DFT results

Cr4Al23 in P63/mmc
functional: DFT (r2SCAN)
density of states within about 0.4 eV of the Fermi energy: 0.464 states/eV per atom

TiNbV2Pd12 in I4/mmm
functional: DFT-PBEsol
density of states within about 0.4 eV of the Fermi energy: 0.783 states/eV per atom
maximum atom-resolved spin moment: 1.649 Bohr magnetons

Ca3Ta2O3Se4 in P63, on the lattice of Ca3Ta2O3S4
functional: DFT-PBEsol
remark: doubtful: the average over energy may be far from the value at the Fermi level itself, and can even change the other way
density of states within about 0.4 eV of the Fermi energy: 0.265 states/eV per atom

Mn5SeTe4 in I-4m2, spin-polarized, FM
functional: DFT-PBEsol
density of states within about 0.4 eV of the Fermi energy: 0.646 states/eV per atom
spin polarisation in the vicinity of the Fermi level: -56.36 %
maximum atom-resolved spin moment: 4.386 Bohr magnetons

BaAg2 in Cmmm
functional: BEEF-vdW
density of states within about 0.4 eV of the Fermi energy: 0.444 states/eV per atom

HfScIr2 in P42/mmc, +2.4% uniaxial strain parallel to [100]
functional: DFT-PBEsol
remark: doubtful: the cells may differ in a second way, such as a distortion that only some of them made, so their differences needn't come from the stated change
density of states within about 0.4 eV of the Fermi energy: 0.569 states/eV per atom

Cd10SSeTe8 in C2/m
functional: DFT (r2SCAN)
density of states within about 0.4 eV of the Fermi energy: 0.296 states/eV per atom

HfVPt2Se8 in P2/m, spin-paired calculation
functional: rVV10
density of states within about 0.4 eV of the Fermi energy: 0.526 states/eV per atom
ΔE with respect to the FM-initialized state: 186.6 meV per V atom